First-principles data

PET-OMat-S (machine-learned potential) predicts that TaTi3Si2 [Fmm2] has an enthalpy of formation of -0.67 eV atom⁻¹.
r2SCAN+D4 gives Al3S4 [#227] an enthalpy of formation of -1.13 eV atom⁻¹.
TM predicts that Ta5Mn3 [#123] (remark: doubtful: it includes the strain energy of another functional's geometry) has an enthalpy of formation of -0.22 eV atom⁻¹.
DFT-PBEsol predicts that WCuAl [Imma] has an enthalpy of formation of -0.10 eV atom⁻¹.
WC predicts that HfZr2TiN2 [Pm] (remark: doubtful: it includes the strain energy of another functional's geometry) has an enthalpy of formation of -1.36 eV atom⁻¹.
SCAN+rVV10 gives C5FeSe5 [#15] (remark: doubtful: it includes the strain energy of another functional's geometry) an enthalpy of formation of 1.03 eV atom⁻¹.
DFT-PBEsol predicts that Ti2NbTe4 [#12] has an enthalpy of formation of -0.62 eV atom⁻¹.
DFT-PBEsol predicts that Lu3ZrRu4 [#12] has an enthalpy of formation of -0.45 eV atom⁻¹.
PET-MAD-S 1.6 (machine-learned potential) gives ordered Cd0.25Hg0.75S0.625Te0.375 [#156] an enthalpy of formation of -0.31 eV atom⁻¹.
rSCAN gives In4Se3 [R-3m] (remark: doubtful: it includes the strain energy of another functional's geometry) an enthalpy of formation of -0.48 eV atom⁻¹.
DFT (LDA) predicts that In3AsSb2 [#164] (P3m1 ordering, 17% unlike pairs) (remark: doubtful: it includes the strain energy of another functional's geometry) has an enthalpy of formation of -0.01 eV atom⁻¹.
SOGGA gives HfAg4Zn [#216] an enthalpy of formation of 0.14 eV atom⁻¹.
DFT-PBEsol predicts that HfCuSi [#194] has an enthalpy of formation of -0.61 eV atom⁻¹.
DFT (LDA) gives TiIrGe [#62] an enthalpy of formation of -0.74 eV atom⁻¹.
DFT (LDA) gives In4BiSe3 [#139] (remark: doubtful: it includes the strain energy of another functional's geometry) an enthalpy of formation of -0.34 eV atom⁻¹.
PET-OMat-S (machine-learned potential) predicts that Ag5Cu3 [Amm2] has an enthalpy of formation of 0.06 eV atom⁻¹.
rev-vdW-DF2 predicts that ZnAl2GeN4 [#6] (remark: doubtful: it includes the strain energy of another functional's geometry) has an enthalpy of formation of -0.91 eV atom⁻¹.
SOGGA gives CdInAsS [#160] an enthalpy of formation of -0.35 eV atom⁻¹.
vdW-DF-cx gives Mg4Pt3Al [#123] (remark: doubtful: it includes the strain energy of another functional's geometry) an enthalpy of formation of -0.65 eV atom⁻¹.
DFT-r2SCAN predicts that Sc5Sb4Se [I4/m] has an enthalpy of formation of -1.28 eV atom⁻¹.
rMS-RPBEl gives V2SnS4Se2 [#156] (remark: doubtful: it includes the strain energy of another functional's geometry) an enthalpy of formation of -0.37 eV atom⁻¹.
r2SCAN+D3(BJ) gives Hf4TiS5Se5 [P3m1] an enthalpy of formation of -1.65 eV atom⁻¹.
MACE-MPA-0 (machine-learned potential) predicts that Pd8Li [#139] has an enthalpy of formation of -0.11 eV atom⁻¹.
DFT-PBEsol gives RbMgCrCl6 [#149] (FM) an enthalpy of formation of -1.62 eV atom⁻¹.
DFT-PBEsol gives InBiV2O8 [#82] an enthalpy of formation of -2.05 eV atom⁻¹.
DFT-HSE06 predicts that NaLiTa2S4 [P-3m1] has an enthalpy of formation of -1.39 eV atom⁻¹.
DFT-HSE06 predicts that Co4In3Ni3 [#156] (remark: doubtful: it relaxed to a cell whose proportions differ from the given one's by over 8%) has an enthalpy of formation of 0.16 eV atom⁻¹.
DFT (LDA) predicts that HfNbCSn [#164] (remark: doubtful: it includes the strain energy of another functional's geometry) has an enthalpy of formation of -0.68 eV atom⁻¹.
PET-OMAD-S (machine-learned potential) gives CsCaBiBr6 [#163] an enthalpy of formation of -1.57 eV atom⁻¹.
PET-MAD-S 1.6 (machine-learned potential) predicts that BaSrPCl [R3m] has an enthalpy of formation of -1.98 eV atom⁻¹.
RPA@r2SCAN gives Rh2Al3 [#164] an enthalpy of formation of -0.81 eV atom⁻¹.
SevenNet-l3i5 (machine-learned potential) gives ZnSiO3 [Cmcm] an enthalpy of formation of -1.92 eV atom⁻¹. Experimentally, ZnSiO3 (phase not stated) has a formation enthalpy of -1260 kJ/mol (298 K).